| crystal | symmetry | theory | result |
|---|---|---|---|
| ZnIr₅ | #123 | r2SCAN | ⟨V_Bader⟩(Ir) 14.8 Å³; ⟨V_Bader⟩(Zn) 10.4 Å³ |
| Ru₂SrO₆ | #193 | r2SCAN | Pugh ratio (K/G) 2.65; longitudinal speed of sound 5.54 km/s; v_t 2.77 km/s; average speed of sound 3.11 km/s; characteristic Debye temperature Θ 386 K; κ_L,min 1.1 W/m·K |
| Zn₇Ru | #225 | r2SCAN | site-projected magnetic moment of Ru 0.30 μ_B |
| CrNi15Zn4 | P4/mmm | r2SCAN | formation energy per atom -0.1 eV per atom |
| Ba8Ag3Au | R-3m | r2SCAN+rVV10 | plasma frequency 1.90 eV; RMS Fermi velocity 3.13 ×10⁵ m/s; ρ_0λ product 44.8 ×10⁻¹⁶ Ω m²; minimum plasma frequency 1.71 eV; ω_p,max 1.99 eV; ρ × λ (best axis) 40.8 ×10⁻¹⁶ Ω m² |
| InAu₃Ba | #63 | r2SCAN | average net Bader charge per Ba atom 1.36 e; average net Bader charge per Au atom -0.69 e; average net Bader charge per In atom 0.71 e |
| AlMnY | #74 | r2SCAN | DOS at E_F 0.79 per eV per atom |
| SnRh₉Hf₂ | #123 | r2SCAN | C11 334 GPa; C12 180 GPa; C13 186 GPa; C33 327 GPa; C44 146 GPa; C66 143 GPa |
| Ga₅La₁₀Br₄ | #140 | r2SCAN+rVV10 | formation energy per atom -1.1 eV per atom |
| Sn₃GaBa₃ | #12 | r2SCAN | Fermi-level DOS including spin-orbit effects 0.31 per eV per atom |
| InY₆Si₂Te₃ | #12 | r2SCAN+rVV10 | unscreened Drude ħω_p 2.02 eV; lowest unscreened intraband plasma energy over electric-field directions 1.50 eV; lowest plasmon energy 14.75 eV; total solar absorptance of an opaque surface 59 %; luminous transmittance T_lum for a 10 nm thin film 45 %; spectral extent of optical hyperbolicity 0.00 eV |
| La3VN5 | I4/mcm | r2SCAN | site-projected magnetic moment of V -0.04 μ_B |